DFT results

Calculations on a film with its surfaces parallel to the (010) planes of MgO$_3$Zn$_2$ (thickness ≈ 15 Å, indexed as {110} in the underlying cubic cell) with DFT-HSE06 yield a VBM depth below vacuum of 7.11 eV.